At the r2SCAN meta-GGA level, the (1 1 2) surface of Ba₂La₂FeCrTi₂O₁₂ (space group Pm) shows a γ_surf of 1.18 J/m².

At the r2SCAN meta-GGA level, the (201) surface of ZnSb2O6 (space group P42/mnm) shows a γ_surf of 1.41 J/m².

According to r2SCAN meta-GGA, the (0 0 1) surface of Al₂CS (space group Pna2₁) (remark: may be polar) has a γ_surf of 1.55 J/m².

According to r2SCAN meta-GGA, the (1 0 -1) surface of In₈Ge₆O₂₁(BO₃)(PO₄) (space group P1) (remark: may be polar) has a γ_surf of 1.14 J/m².

According to r2SCAN meta-GGA, the (0 0 1) surface of Ag₈Al₇MoF₃₂ (space group P-1) has a γ_surf of 0.39 J/m².

According to r²SCAN+rVV10, the (100) surface of SrHfO3 (space group Pnma) has a γ_surf of 1.65 J/m².

According to r2SCAN meta-GGA, the (1 1 -1) surface of PdTi₅Si₁₂O₃₆ (space group C2) has a γ_surf of 0.83 J/m².

According to r2SCAN meta-GGA, the (1 0 0) surface of Ca₃Lu₂Ge₃O₁₂ (space group Ia-3d) (remark: may be polar) has a γ_surf of 1.54 J/m².

At the r²SCAN+rVV10 level, the (2 2 -1) surface of TaTe₂I₂ (space group C2/m) shows a γ_surf of 0.18 J/m².

At the r2SCAN meta-GGA level, the (20-1) surface of chopinite Mg3(PO4)2 (space group P21/c) shows a γ_surf of 0.75 J/m².

At the r²SCAN+rVV10 level, the (1 0 1) surface of MgSb₂ (space group Immm) shows a γ_surf of 0.41 J/m².

According to r2SCAN meta-GGA, the (0 0 1) surface of MgNi₂₆Pd₂In₈Ga₃N₈ (space group Pm) (non-spin-polarized) has a γ_surf of 1.07 J/m².